{"formula": "Sc3Ni3LiZn2Al3", "sg": "Imm2", "xc": "optB88-vdW", "remark": "doubtful: it includes the strain energy of another functional's geometry", "excess enthalpy over a mechanical mixture of F-43m ScNiZnAl and F-43m ScNiLiAl [meV atom⁻¹]": -5.412}